Calculated properties

α-cristobalite SiO₂(101) with 4.9 single Si-OH groups per nm², reaction O-SiMe2(NMe2)* + MeOH → O-SiMe2(OMe)* + HNMe2 (co-reactant's ligand exchange; following O-H* + SiMe2(NMe2)2 → O-SiMe2(NMe2)* + HNMe2; the grafted Si is bonded to one O of the surface), periodic surface cell, 1.63 nm² by ωB97M-V//r2SCAN+rVV10 with a CCSD(T) cluster correction (remark: not checked against measurements; includes a rearrangement after desorption; the by-product is still bonded) -> energy needed to release the adsorbed product into the gas phase -0.60 eV
Nb(110) with 0.8 Cl/nm² on the terrace, etch step *NbCl + *Cl → NbCl2(g) (the Nb is an adatom, and takes Cl from the terrace), 1.23 nm^2 surface supercell by RPBE//r2SCAN+rVV10 (remark: not checked against measurements; the open-shell product is less sure) -> energy of the desorbed gaseous product relative to its adsorbed state 3.88 eV